We ran ωB97X-D3(BJ) on the addition channel of the gas-phase WO2Cl2 + GeH4 reaction leading to W(GeH3O)(OH)Cl2 and found that its charge on the tungsten centre in the product by Hirshfeld partitioning is 0.60 e and its charge on the germanium centre in the product by Hirshfeld partitioning is 0.41 e. We ran ωB97X-D3(BJ) on the gas-phase oxidative addition WCp2 + GeH4 → WH(GeH3)Cp2 and found that its charge on the tungsten centre in the product by Hirshfeld partitioning is 0.16 e.